## PbSbS2Br (C2/m), (100) surface, 6.8 Å film
PBE0@PBE results
electron affinity (EA): 4.22 eV

## In3SSeTe (Cm, No. 8), 2D sheet, 1 layer thick
DFT (LDA) results
electron affinity (EA): 4.57 eV

## AlGaN3Sc (11-20) surface (P3m1, No. 156), 9.2-Å-thick slab
DFT-PBE results
electron affinity (EA): 3.26 eV

## hexagonal InN (10-10) surface, 6.1-Å-thick slab
DFT-PBE results
electron affinity (EA): 4.43 eV
observed: InN (P63mc): electron affinity 5.7 eV